Simulation summary

Calculations on Tl2SnAs2Se6 (space group P-3) with r²SCAN+rVV10 shifted to the HSE06 gap yield a computed E_onset − Eg of 0.26 eV, an energy at which direct absorption first reaches 10 per micrometre of 1.65 eV, an α_direct at λ = 589 nm of 17 per μm and a photovoltaic efficiency limit of a 0.5 μm film from direct optical transitions of 25.0 %. With r2SCAN, we obtain for bikitaite (Li2Al2Si4O11(OH)2·H2O) (space group P1) a hydrostatic pressure coefficient of the energy gap of 105 meV/GPa, a computed dE_g/d ln V of -5.12 eV, a computed direct-gap volume deformation potential aV of -5.12 eV and a K of 48.6 GPa. With r2SCAN, we obtain for AcCuMgSe3 (space group P2_1/m) an occupation n_3d per Cu atom of 9.8, a barycentre of the filled part of the Cu 3d band referenced to the valence band edge Ev of -2.06 eV, an occupation n_6d per Ac atom of 1.9, an occupation n_5f per Ac atom of 0.4, a barycentre of the filled part of the Ac 5f band referenced to the valence band edge Ev of -2.52 eV and an occupation n_4p per Se atom of 4.9. Calculations on BiCa2O6Ta (space group Cmc2_1) with r2SCAN yield a C11 of 137 GPa, a C12 of 21.4 GPa, a C13 of 46.1 GPa, a C22 of 74.4 GPa, a C23 of 34.1 GPa and a C33 of 179 GPa. Calculations on CuGd3S7Sn (space group P6_3) with r2SCAN yield a formation energy of -1.7 eV atom⁻¹. With r²SCAN+U shifted to the HSE06 gap, we obtain for HNaNiO7P2 (space group P-1) an energy at which direct absorption first reaches 1 per micrometre of 5.92 eV, a computed E_onset − Eg of 0.00 eV, an energy at which direct absorption first reaches 10 per micrometre of 7.27 eV, an α_direct at λ = 589 nm of 0.00 per μm and a photovoltaic efficiency limit of a 0.5 μm film from direct optical transitions of 0.0 %. Calculations on CoNi5Pd2 (space group Immm) with r2SCAN yield a Pd quadrupolar coupling constant CQ (absolute value) of 72.9 MHz and a Pd NQR frequency ν_NQR (highest line) of 21.8 MHz. With r²SCAN+U+rVV10, we obtain for C8H14CoO12 (space group P-1) a ⟨q_Bader⟩(Co) of 1.49 e, a ⟨q_Bader⟩(H) of 0.49 e, a ⟨q_Bader⟩(C) of 0.83 e and a ⟨q_Bader⟩(O) of -1.25 e. With r2SCAN, we obtain for Pd3Sr5 (space group I4/mcm) a worst-axis resistivity scaling figure of merit ρ0 × λ of 56.1 ×10⁻¹⁶ Ω m². Calculations on BaI6MnRb2 (space group R-3) with r²SCAN+U+rVV10 yield a magnetic moment per atom of 0.0 μB/atom. Calculations on Cu3LaPd2 (space group Cmmm) with r2SCAN yield a C44 of 45.3 GPa, a C55 of 45.4 GPa and a C66 of 44.9 GPa. Calculations on Ba6IS5 (space group C2/m) with r²SCAN+rVV10 yield a computed bandgap of 0.0 eV. Calculations on Gd5O4(SeO3)2Br3 (space group C2/m) with r2SCAN yield a T_MFA of 10 K, a paramagnetic Curie temperature θp of -15 K, a total magnon bandwidth W_mag of 0.78 meV and a maximum spin-wave velocity of 0.099 km s⁻¹. With r²SCAN+rVV10, we obtain for As4Ba4Nb (space group P4_2/nmc) a Nb quadrupolar coupling constant CQ (absolute value) of 6.79 MHz, a Nb NQR frequency ν_NQR (highest line) of 1.13 MHz, an EFG Vzz (As) of -4.47 ×10²¹ V/m², an As-site field-gradient asymmetry parameter of 0.70, an As quadrupolar coupling constant CQ (absolute value) of 33.6 MHz and an As NQR frequency ν_NQR (highest line) of 18.1 MHz. With r2SCAN, we obtain for GeRh2Ti (space group I4/mmm) an unscreened Drude ħω_p of 3.02 eV, a minimum unscreened plasma energy over polarizations of 1.99 eV, an energy of the lowest plasmon mode of 14.29 eV, a solar absorptivity of the opaque material of 47 %, a T_vis of a 10 nm film of 17 % and a width of the hyperbolic region of 0.00 eV. Calculations on CaLa4Te5 (space group I4/mmm) with r²SCAN+rVV10 yield an average volume per atom of 33 Å³ per atom. With r2SCAN, we obtain for Sc(HPO4)(H2PO4)·H2O (space group P21/c) a C44 of 28.2 GPa, a C55 of 24.8 GPa, a C66 of 15.8 GPa, a C15 of -4.1 GPa, a C25 of -8.3 GPa and a C35 of 3.3 GPa. Calculations on CuGeZr2 (space group P2_1/m) with r2SCAN yield a computed bandgap of 0.0 eV. With r²SCAN+rVV10, we obtain for Cs2CaCdBr6 (space group P-3m1) an occupation n_5p per Cs atom of 6.0, a barycentre of the filled part of the Cs 5p band referenced to the valence band edge Ev of -6.60 eV, an occupation n_4d per Cd atom of 10, a barycentre of the filled part of the Cd 4d band referenced to the valence band edge Ev of -7.01 eV, an occupation n_4p per Br atom of 5.7 and a barycentre of the filled part of the Br 4p band referenced to the valence band edge Ev of -1.12 eV. With r2SCAN, we obtain for As2BiPd (space group C2/m) a G-modulus of 35.6 GPa, a Young's modulus E of 92.6 GPa, a negative ratio of transverse to axial strain of 0.30, a crystal density of 8.70 g/cc, a K of 73.5 GPa and a universal anisotropy index A^U of 2.1. With r2SCAN, we obtain for HoPt2Si2 (space group P4/nmm) a λ_dip (reflectance) of 460 nm and a reflectance at the dip of 35 %. Calculations on C9H13ClN2O2 (space group P-1) with r²SCAN+rVV10 yield an E_hull of 134 meV/atom, a cohesive energy of 4.65 eV atom⁻¹ and a crystal density of 1.43 g/cc. Calculations on inverse perovskite InLa3N with r²SCAN+rVV10 yield a ⟨q_Bader⟩(La) of 1.26 e, a ⟨q_Bader⟩(In) of -1.93 e and a ⟨q_Bader⟩(N) of -1.86 e. With r2SCAN, we obtain for C2Ga2TaV3 (space group P3m1) (remark: metallic, and in good metals electrons carry most of the heat) a Wiedemann–Franz estimate of κe at T = 300 K of 27 W/m·K, a B/G of 1.52, a vl of 6.58 km s⁻¹, a shear sound velocity of 3.90 km s⁻¹, a mean sound speed of 4.31 km s⁻¹, a Debye temperature TD of 554 K and a theoretical minimum κL of 1.5 W/m·K. With HSE06, we obtain for FrHSe (space group I4/m) a computed bandgap of 3.7 eV. Calculations on C10H8Cl2I2N2Pt (space group C2/c) with r²SCAN+rVV10 yield an EFG Vzz (N) of -3.56 ×10²¹ V/m², a N-site field-gradient asymmetry parameter of 0.04, a N quadrupolar coupling constant CQ (absolute value) of 1.76 MHz, a N NQR frequency ν_NQR (highest line) of 1.34 MHz, an EFG Vzz (I) of 116 ×10²¹ V/m² and an I-site field-gradient asymmetry parameter of 0.08. Calculations on KRhSe3U (space group Cmcm) with r²SCAN+rVV10 yield a Rh spin moment magnitude (with SOC) of 0.27 μ_B and a U spin moment magnitude (with SOC) of 1.42 μ_B. With r²SCAN+U, we obtain for ErMnO3 (space group P63cm) a formation energy of -3.1 eV atom⁻¹. Calculations on La2Na2PaSe6 (space group C2/m) with r²SCAN+rVV10 yield a VBM offset between the two spin channels of 1.72 eV and a conduction band edge splitting ΔEc between spin channels of 0.09 eV. With r²SCAN+rVV10 shifted to the HSE06 gap, we obtain for Se2O3F2 (space group P-1) a principal refractive index at 589 nm (22° from b) of 1.84, a refractive index at 589 nm in a direction 33° from the a axis of 1.86 and a n(589 nm) at 9° from c of 1.98. With r2SCAN, we obtain for BKS2 (space group R-3c) a hydrostatic pressure coefficient of the energy gap of -65.9 meV/GPa, a computed dE_g/d ln V of 1.10 eV, a computed direct-gap volume deformation potential aV of 1.10 eV and a K of 16.7 GPa. With r2SCAN, we obtain for Y2Pt2Cu (space group Immm) a reflectance at 450 nm of 47 %, a reflectance at 550 nm of 46 %, a reflectance at 633 nm of 53 % and a reflectance at 650 nm of 54 %.